Within r2SCAN, FeGa2Al6 (P-1) is found to have a calculated band gap of 0.00 eV.